Simulation summary

HSEsol run on lead bromide (PbBr₂) [No. 225] finished: magnetic moment per atom = 0.0 μB per atom